When an O atom (bonded to 1 In and 3 Zn; 3.19 Å from the defect) at an O vacancy (charge 0; the missing O was bonded to 2 In and 2 Zn; nearest metals Zn at 1.8 Å, In at 2.2 Å, In at 2.2 Å, Zn at 2.4 Å and Zn at 3.1 Å) in amorphous In-Zn-O with In:Zn = 1:3 is calculated with r2SCAN (remark: not checked against measurements; a learned potential made the glass; it may ionize in a larger cell; with the core hole its sign may differ), the initial-state oxygen 1s core-electron binding energy minus its mean value in the film without defects is 0.23 eV and the change in the atom's initial-state O 1s binding energy on introducing the defect is 0.06 eV.

We ran r2SCAN on an O atom (bonded to 2 In and 2 Zn; 3.24 Å from the defect) at interstitial H (charge -1; as a hydroxyl; nearest metals Ga at 2.3 Å, Zn at 2.4 Å, Zn at 2.5 Å, Zn at 2.6 Å and In at 2.6 Å) in amorphous InGaZnO4 (cooled at 3 K/ps) (remark: not checked against measurements; a learned potential made the glass; it may ionize in a larger cell; metals trap two of the electrons, and in HSE06 such forms are almost never as stable as charge +1; without the cell's charged background, about 0.2 eV higher per unit of positive charge; with the core hole its sign may differ) and found that its initial-state oxygen 1s core-electron binding energy minus its mean value in the film without defects is -0.16 eV and its change in the atom's initial-state O 1s binding energy on introducing the defect is 0.08 eV.

We ran r2SCAN on an O atom (bonded to 2 In and 1 Ga; 3.24 Å from the defect) at two interstitial H from a split H2 (charge 0; as one H on metal and a hydroxyl; the metals nearest to either H are In at 1.8 Å, Ga at 2.6 Å, In at 2.7 Å, In at 2.7 Å and In at 2.8 Å) in amorphous In-Ga-O with In:Ga = 2:1 (remark: not checked against measurements; a learned potential made the glass; with the core hole its sign may differ) and found that its initial-state oxygen 1s core-electron binding energy minus its mean value in the film without defects is 0.65 eV and its change in the atom's initial-state O 1s binding energy on introducing the defect is 0.28 eV.

We ran r2SCAN on an O atom (bonded to 2 In and 2 Ga; 3.01 Å from the defect) at an O vacancy holding two H (charge +2; as one H on metal and a hydroxyl; the missing O was bonded to 2 In and 1 Ga; nearest metals Ga at 1.7 Å, In at 2.3 Å, In at 2.9 Å, In at 3.3 Å and Zn at 3.4 Å) in amorphous indium gallium zinc oxide with an atomic ratio of In:Ga:Zn = 3:1:1 (remark: not checked against measurements; a learned potential made the glass; includes a lasting rearrangement of the glass; without the cell's charged background, about 0.2 eV higher per unit of positive charge; with the core hole its sign may differ) and found that its initial-state oxygen 1s core-electron binding energy minus its mean value in the film without defects is 0.76 eV and its change in the atom's initial-state O 1s binding energy on introducing the defect is 0.16 eV.

When an O atom (bonded to 2 In and 2 Zn; 3.39 Å from the defect) at an O vacancy with one H 3.1 Å away (charge -1; as H on metal; the missing O was bonded to 1 Ga and 2 Zn; the metals nearest to the vacant site are Zn at 1.6 Å, Ga at 1.6 Å, Zn at 2.2 Å, Zn at 2.6 Å and In at 3.3 Å) in amorphous indium gallium zinc oxide with an atomic ratio of In:Ga:Zn = 2:1:1 is calculated with r2SCAN (remark: not checked against measurements; a learned potential made the glass; the structure isn't a minimum in HSE06; it may ionize in a larger cell; metals trap two of the electrons, and in HSE06 such forms are almost never as stable as charge +1; without the cell's charged background, about 0.2 eV higher per unit of positive charge; with the core hole its sign may differ), the initial-state oxygen 1s core-electron binding energy minus its mean value in the film without defects is 0.22 eV and the change in the atom's initial-state O 1s binding energy on introducing the defect is 0.20 eV.

We ran r2SCAN on an O atom (of a hydroxyl; neighbours Zn at 2.04 Å (which has 4 O), Zn at 2.07 Å (4 O), In at 2.36 Å (5 O); H at 0.966 Å; 0.97 Å from the defect) at an O vacancy holding two H (charge +2; as one H on metal and a hydroxyl; the missing O was bonded to 1 In, 1 Ga and 2 Zn; nearest metals Zn at 2.0 Å, Zn at 2.0 Å, In at 2.2 Å, Ga at 2.4 Å and Zn at 3.4 Å) in amorphous indium gallium zinc oxide with an atomic ratio of In:Ga:Zn = 1:1:2 (remark: not checked against measurements; a learned potential made the glass; without the cell's charged background, about 0.2 eV higher per unit of positive charge; with the core hole its sign may differ) and found that its initial-state oxygen 1s core-electron binding energy minus its mean value in the film without defects is 1.23 eV and its change in the atom's initial-state O 1s binding energy on introducing the defect is 1.99 eV.

We ran r2SCAN on an O atom (bonded to 3 Ga; 2.81 Å from the defect) at an O vacancy holding two H (charge +2; as one H on metal and a hydroxyl; the missing O was bonded to 1 In and 2 Ga; nearest metals Ga at 1.9 Å, In at 1.9 Å, Ga at 3.1 Å, Ga at 3.2 Å and Ga at 3.6 Å) in amorphous In-Ga-Zn oxide (In:Ga:Zn = 2:3:1) (remark: not checked against measurements; a learned potential made the glass; includes a lasting rearrangement of the glass; without the cell's charged background, about 0.2 eV higher per unit of positive charge; with the core hole its sign may differ) and found that its initial-state oxygen 1s core-electron binding energy minus its mean value in the film without defects is 1.14 eV and its change in the atom's initial-state O 1s binding energy on introducing the defect is 0.60 eV.

We ran r2SCAN on an O atom (bonded to 2 In and 2 Ga; 3.36 Å from the defect) at an O vacancy with one H 3.9 Å away (charge -1; as H on metal; the missing O was bonded to 1 In and 2 Ga; the metals nearest to the vacant site are In at 1.4 Å, Ga at 1.7 Å, Zn at 2.2 Å, Ga at 2.8 Å and Zn at 3.6 Å) in amorphous indium gallium zinc oxide with an atomic ratio of In:Ga:Zn = 1:2:1 (remark: not checked against measurements; a learned potential made the glass; metals trap two of the electrons, and in HSE06 such forms are almost never as stable as charge +1; without the cell's charged background, about 0.2 eV higher per unit of positive charge; with the core hole its sign may differ) and found that its initial-state oxygen 1s core-electron binding energy minus its mean value in the film without defects is 0.16 eV and its change in the atom's initial-state O 1s binding energy on introducing the defect is 0.00 eV.

We ran r2SCAN on an O atom (bonded to 1 In and 3 Zn; 2.91 Å from the defect) at interstitial H (charge -1; as H on metal; nearest metals Zn at 1.7 Å, Zn at 1.7 Å, Zn at 2.6 Å, Zn at 2.7 Å and Zn at 3.0 Å) in amorphous indium gallium zinc oxide with an atomic ratio of In:Ga:Zn = 2:1:3 (remark: not checked against measurements; a learned potential made the glass; usually not the lowest form at this charge; includes a lasting rearrangement of the glass; without the cell's charged background, about 0.2 eV higher per unit of positive charge; with the core hole its sign may differ) and found that its initial-state oxygen 1s core-electron binding energy minus its mean value in the film without defects is -0.16 eV and its change in the atom's initial-state O 1s binding energy on introducing the defect is 0.36 eV.

We ran r2SCAN on an O atom (bonded to 3 Ga; 3.58 Å from the defect) at an O vacancy (charge +2; the missing O was bonded to 3 Ga; nearest metals Ga at 2.2 Å, Ga at 2.5 Å, Ga at 2.5 Å, Ga at 3.0 Å and Ga at 3.6 Å) in amorphous Ga2O3 (remark: not checked against measurements; a learned potential made the glass; without the cell's charged background, about 0.2 eV higher per unit of positive charge; with the core hole its sign may differ) and found that its initial-state oxygen 1s core-electron binding energy minus its mean value in the film without defects is -0.44 eV and its change in the atom's initial-state O 1s binding energy on introducing the defect is -0.07 eV.

When an O atom (bonded to 3 In and 1 Zn; 3.82 Å from the defect) at an O vacancy with one H 2.8 Å away (charge -1; as H on metal; the missing O was bonded to 3 In; the metals nearest to the vacant site are In at 1.4 Å, Zn at 2.0 Å, Zn at 2.4 Å, In at 2.5 Å and Zn at 3.2 Å) in amorphous In-Zn-O with In:Zn = 2:1 is calculated with r2SCAN (remark: not checked against measurements; a learned potential made the glass; the structure isn't a minimum in HSE06; it may ionize in a larger cell; metals trap two of the electrons, and in HSE06 such forms are almost never as stable as charge +1; without the cell's charged background, about 0.2 eV higher per unit of positive charge; with the core hole its sign may differ), the initial-state oxygen 1s core-electron binding energy minus its mean value in the film without defects is -0.08 eV and the change in the atom's initial-state O 1s binding energy on introducing the defect is 0.09 eV.

We ran r2SCAN on an O atom (bonded to 1 In and 2 Ga; 2.75 Å from the defect) at interstitial H (charge -1; as H on metal; nearest metals In at 1.8 Å, Ga at 2.0 Å, Zn at 2.0 Å, Ga at 2.8 Å and Ga at 3.1 Å) in amorphous indium gallium zinc oxide with an atomic ratio of In:Ga:Zn = 3:2:1 (remark: not checked against measurements; a learned potential made the glass; usually not the lowest form at this charge; without the cell's charged background, about 0.2 eV higher per unit of positive charge; with the core hole its sign may differ) and found that its initial-state oxygen 1s core-electron binding energy minus its mean value in the film without defects is 0.33 eV and its change in the atom's initial-state O 1s binding energy on introducing the defect is -0.11 eV.

When an O atom (bonded to 5 Zn; 2.78 Å from the defect) at an O vacancy (charge 0; the missing O was bonded to 4 Zn; nearest metals Zn at 1.4 Å, Zn at 1.6 Å, Zn at 1.7 Å, Zn at 2.3 Å and Zn at 3.1 Å) in amorphous In-Zn-O with In:Zn = 1:2 is calculated with r2SCAN (remark: not checked against measurements; a learned potential made the glass; with the core hole its sign may differ), the initial-state oxygen 1s core-electron binding energy minus its mean value in the film without defects is 0.08 eV and the change in the atom's initial-state O 1s binding energy on introducing the defect is 0.15 eV.

When an O atom (bonded to 4 In; 2.69 Å from the defect) at an O vacancy holding one H (charge -1; as H on metal; the missing O was bonded to 4 In; nearest metals In at 2.0 Å, In at 2.4 Å, Zn at 2.6 Å, In at 2.8 Å and In at 2.8 Å) in amorphous In-Ga-Zn oxide (In:Ga:Zn = 10:1:1) is calculated with r2SCAN (remark: not checked against measurements; a learned potential made the glass; it may ionize in a larger cell; metals trap two of the electrons, and in HSE06 such forms are almost never as stable as charge +1; includes a lasting rearrangement of the glass; without the cell's charged background, about 0.2 eV higher per unit of positive charge; with the core hole its sign may differ), the initial-state oxygen 1s core-electron binding energy minus its mean value in the film without defects is 0.29 eV and the change in the atom's initial-state O 1s binding energy on introducing the defect is 0.19 eV.

We ran r2SCAN on an O atom (bonded to 1 Ga and 3 Zn; 3.59 Å from the defect) at an O vacancy (charge 0; the missing O was bonded to 2 Ga and 1 Zn; nearest metals Ga at 1.7 Å, Zn at 1.9 Å, Ga at 2.9 Å, Ga at 3.0 Å and Ga at 3.6 Å) in amorphous Ga-Zn oxide (Ga:Zn = 1:1) (remark: not checked against measurements; a learned potential made the glass; includes a lasting rearrangement of the glass; with the core hole its sign may differ) and found that its initial-state oxygen 1s core-electron binding energy minus its mean value in the film without defects is 0.78 eV and its change in the atom's initial-state O 1s binding energy on introducing the defect is 0.18 eV.

When an O atom (bonded to 1 In and 3 Zn; 3.11 Å from the defect) at interstitial H (charge -1; as a hydroxyl; nearest metals Zn at 2.2 Å, Zn at 2.4 Å, In at 2.5 Å, Zn at 2.7 Å and In at 2.7 Å) in amorphous indium gallium zinc oxide with an atomic ratio of In:Ga:Zn = 5:1:6 is calculated with r2SCAN (remark: not checked against measurements; a learned potential made the glass; it may ionize in a larger cell; metals trap two of the electrons, and in HSE06 such forms are almost never as stable as charge +1; without the cell's charged background, about 0.2 eV higher per unit of positive charge; with the core hole its sign may differ), the initial-state oxygen 1s core-electron binding energy minus its mean value in the film without defects is -0.17 eV and the change in the atom's initial-state O 1s binding energy on introducing the defect is 0.09 eV.

When an O atom (bonded to 3 Ga; 3.90 Å from the defect) at interstitial H (charge +1; as a hydroxyl; nearest metals Ga at 2.5 Å, Ga at 2.6 Å, In at 2.7 Å, Ga at 3.2 Å and Ga at 3.4 Å) in amorphous In-Ga-O with In:Ga = 1:5 is calculated with r2SCAN (remark: not checked against measurements; a learned potential made the glass; includes a lasting rearrangement of the glass; without the cell's charged background, about 0.2 eV higher per unit of positive charge; with the core hole its sign may differ), the initial-state oxygen 1s core-electron binding energy minus its mean value in the film without defects is -0.53 eV and the change in the atom's initial-state O 1s binding energy on introducing the defect is 0.01 eV.

We ran r2SCAN on an O atom (bonded to 1 Ga and 2 Zn; 3.84 Å from the defect) at interstitial H (charge -1; as H on metal; nearest metals Zn at 1.7 Å, Zn at 1.8 Å, Zn at 2.8 Å, Zn at 3.3 Å and Zn at 3.4 Å) in amorphous Ga-Zn-O with Ga:Zn = 1:5 (remark: not checked against measurements; a learned potential made the glass; usually not the lowest form at this charge; without the cell's charged background, about 0.2 eV higher per unit of positive charge; with the core hole its sign may differ) and found that its initial-state oxygen 1s core-electron binding energy minus its mean value in the film without defects is -0.26 eV and its change in the atom's initial-state O 1s binding energy on introducing the defect is -0.06 eV.

When an O atom (of a hydroxyl; neighbours Ga at 1.93 Å (which has 5 O), Zn at 2.08 Å (5 O), Zn at 2.16 Å (5 O); H at 0.973 Å; 0.97 Å from the defect) at interstitial H (charge +1; as a hydroxyl; nearest metals Zn at 2.4 Å, Ga at 2.4 Å, Ga at 2.5 Å, Zn at 2.6 Å and Ga at 2.7 Å) in amorphous Ga-Zn-O with Ga:Zn = 2:1 is calculated with r2SCAN (remark: not checked against measurements; a learned potential made the glass; without the cell's charged background, about 0.2 eV higher per unit of positive charge; with the core hole its sign may differ), the initial-state oxygen 1s core-electron binding energy minus its mean value in the film without defects is 0.78 eV and the change in the atom's initial-state O 1s binding energy on introducing the defect is 1.88 eV.

We ran r2SCAN on an O atom (bonded to 2 In and 1 Ga; to 3 In and 1 Ga without the defect; 2.90 Å from the defect) at an O vacancy holding one H (charge +1; as H on metal; the missing O was bonded to 3 In; nearest metals In at 2.1 Å, In at 2.2 Å, In at 2.2 Å, In at 3.0 Å and In at 3.5 Å) in amorphous indium gallium zinc oxide with an atomic ratio of In:Ga:Zn = 4:1:1 (remark: not checked against measurements; a learned potential made the glass; without the cell's charged background, about 0.2 eV higher per unit of positive charge; with the core hole its sign may differ) and found that its initial-state oxygen 1s core-electron binding energy minus its mean value in the film without defects is 0.59 eV and its change in the atom's initial-state O 1s binding energy on introducing the defect is 0.08 eV.

We ran r2SCAN on an O atom (bonded to 2 Ga and 2 Zn; 3.19 Å from the defect) at interstitial H (charge +1; as a hydroxyl; nearest metals Zn at 2.4 Å, Zn at 2.5 Å, Zn at 2.6 Å, Zn at 3.2 Å and Zn at 3.2 Å) in amorphous Ga-Zn oxide (Ga:Zn = 1:2) (remark: not checked against measurements; a learned potential made the glass; without the cell's charged background, about 0.2 eV higher per unit of positive charge; with the core hole its sign may differ) and found that its initial-state oxygen 1s core-electron binding energy minus its mean value in the film without defects is 0.20 eV and its change in the atom's initial-state O 1s binding energy on introducing the defect is -0.30 eV.

When an O atom (bonded to 3 Ga and 1 Zn; 3.76 Å from the defect) at an O vacancy (charge +2; the missing O was bonded to 2 Ga and 1 Zn; nearest metals Ga at 1.8 Å, Zn at 2.4 Å, Ga at 2.5 Å, Ga at 3.2 Å and Ga at 3.5 Å) in amorphous Ga-Zn-O with Ga:Zn = 5:1 is calculated with r2SCAN (remark: not checked against measurements; a learned potential made the glass; without the cell's charged background, about 0.2 eV higher per unit of positive charge; with the core hole its sign may differ), the initial-state oxygen 1s core-electron binding energy minus its mean value in the film without defects is 0.03 eV and the change in the atom's initial-state O 1s binding energy on introducing the defect is 0.37 eV.

We ran r2SCAN on an O atom (bonded to 1 In and 2 Zn; 3.08 Å from the defect) at an O vacancy (charge 0; the missing O was bonded to 1 In and 2 Zn; nearest metals Zn at 1.7 Å, In at 1.8 Å, Zn at 2.3 Å, Zn at 3.4 Å and Zn at 3.5 Å) in amorphous In-Zn-O with In:Zn = 1:1 (remark: not checked against measurements; a learned potential made the glass; the structure isn't a minimum in HSE06; with the core hole its sign may differ) and found that its initial-state oxygen 1s core-electron binding energy minus its mean value in the film without defects is 0.05 eV and its change in the atom's initial-state O 1s binding energy on introducing the defect is 0.09 eV.

When an O atom (bonded to 1 In and 3 Zn; 2.79 Å from the defect) at interstitial H (charge +1; as a hydroxyl; nearest metals Zn at 2.3 Å, Zn at 2.4 Å, Zn at 2.5 Å, Zn at 2.5 Å and Zn at 2.8 Å) in amorphous In-Zn-O with In:Zn = 1:5 is calculated with r2SCAN (remark: not checked against measurements; a learned potential made the glass; without the cell's charged background, about 0.2 eV higher per unit of positive charge; with the core hole its sign may differ), the initial-state oxygen 1s core-electron binding energy minus its mean value in the film without defects is -0.14 eV and the change in the atom's initial-state O 1s binding energy on introducing the defect is 0.17 eV.

We ran r2SCAN on an O atom (bonded to 3 Ga; 1.62 Å from the defect) at interstitial H (charge -1; as a hydroxyl; nearest metals Zn at 2.4 Å, Ga at 2.4 Å, Ga at 2.4 Å, Ga at 2.5 Å and Ga at 2.7 Å) in amorphous indium gallium zinc oxide with an atomic ratio of In:Ga:Zn = 1:4:1 (remark: not checked against measurements; a learned potential made the glass; metals trap two of the electrons, and in HSE06 such forms are almost never as stable as charge +1; includes a lasting rearrangement of the glass; without the cell's charged background, about 0.2 eV higher per unit of positive charge; with the core hole its sign may differ) and found that its initial-state oxygen 1s core-electron binding energy minus its mean value in the film without defects is 0.59 eV and its change in the atom's initial-state O 1s binding energy on introducing the defect is 0.29 eV.

We ran r2SCAN on an O atom (bonded to 3 In and 1 Zn; 2.99 Å from the defect) at an O vacancy (charge +2; the missing O was bonded to 3 In; nearest metals In at 2.3 Å, In at 2.5 Å, In at 3.0 Å, In at 3.6 Å and In at 3.7 Å) in amorphous In-Zn oxide (In:Zn = 5:1) (remark: not checked against measurements; a learned potential made the glass; includes a lasting rearrangement of the glass; without the cell's charged background, about 0.2 eV higher per unit of positive charge; with the core hole its sign may differ) and found that its initial-state oxygen 1s core-electron binding energy minus its mean value in the film without defects is 0.31 eV and its change in the atom's initial-state O 1s binding energy on introducing the defect is 0.18 eV.

We ran r2SCAN on an O atom (bonded to 1 In and 2 Ga; 3.34 Å from the defect) at an O vacancy (charge 0; the missing O was bonded to 3 Ga; nearest metals Ga at 1.6 Å, Ga at 1.7 Å, Ga at 2.3 Å, Ga at 2.9 Å and Ga at 3.1 Å) in amorphous In-Ga-O with In:Ga = 1:2 (remark: not checked against measurements; a learned potential made the glass; with the core hole its sign may differ) and found that its initial-state oxygen 1s core-electron binding energy minus its mean value in the film without defects is -0.29 eV and its change in the atom's initial-state O 1s binding energy on introducing the defect is 0.03 eV.

We ran r2SCAN on an O atom (bonded to 1 In and 2 Ga; 2.43 Å from the defect) at interstitial H (charge -1; as a hydroxyl; nearest metals Ga at 2.4 Å, Ga at 2.7 Å, Ga at 2.7 Å, In at 2.7 Å and In at 2.8 Å) in amorphous In-Ga-Zn oxide (In:Ga:Zn = 1:3:2) (remark: not checked against measurements; a learned potential made the glass; metals trap two of the electrons, and in HSE06 such forms are almost never as stable as charge +1; without the cell's charged background, about 0.2 eV higher per unit of positive charge; with the core hole its sign may differ) and found that its initial-state oxygen 1s core-electron binding energy minus its mean value in the film without defects is -0.31 eV and its change in the atom's initial-state O 1s binding energy on introducing the defect is -0.57 eV.

We ran r2SCAN on an O atom (bonded to 3 In; 3.49 Å from the defect) at an O vacancy with one H 3.7 Å away (charge -1; as H on metal; the missing O was bonded to 1 In and 2 Ga; the metals nearest to the vacant site are In at 1.5 Å, In at 2.0 Å, In at 2.4 Å, In at 3.3 Å and Ga at 3.3 Å) in amorphous In-Ga-O with In:Ga = 1:1 (remark: not checked against measurements; a learned potential made the glass; it may ionize in a larger cell; metals trap two of the electrons, and in HSE06 such forms are almost never as stable as charge +1; without the cell's charged background, about 0.2 eV higher per unit of positive charge; with the core hole its sign may differ) and found that its initial-state oxygen 1s core-electron binding energy minus its mean value in the film without defects is -0.28 eV and its change in the atom's initial-state O 1s binding energy on introducing the defect is -0.20 eV.

When an O atom (bonded to 3 In; 3.85 Å from the defect) at an O vacancy (charge 0; the missing O was bonded to 3 In; nearest metals In at 1.9 Å, In at 2.0 Å, In at 2.3 Å, In at 2.5 Å and In at 3.4 Å) in In₂O₃ in the amorphous phase is calculated with r2SCAN (remark: not checked against measurements; a learned potential made the glass; it may ionize in a larger cell; includes a lasting rearrangement of the glass; with the core hole its sign may differ), the initial-state oxygen 1s core-electron binding energy minus its mean value in the film without defects is 0.12 eV and the change in the atom's initial-state O 1s binding energy on introducing the defect is 0.15 eV.

When an O atom (bonded to 2 In and 1 Ga; 3.34 Å from the defect) at an O vacancy with one H 4.0 Å away (charge -1; as H on metal; the missing O was bonded to 2 In and 2 Zn; the metals nearest to the vacant site are In at 1.3 Å, In at 1.7 Å, In at 2.8 Å, Zn at 3.8 Å and Ga at 3.8 Å) in amorphous In-Ga-Zn oxide (In:Ga:Zn = 3:1:2) is calculated with r2SCAN (remark: not checked against measurements; a learned potential made the glass; metals trap two of the electrons, and in HSE06 such forms are almost never as stable as charge +1; without the cell's charged background, about 0.2 eV higher per unit of positive charge; with the core hole its sign may differ), the initial-state oxygen 1s core-electron binding energy minus its mean value in the film without defects is -0.43 eV and the change in the atom's initial-state O 1s binding energy on introducing the defect is -0.24 eV.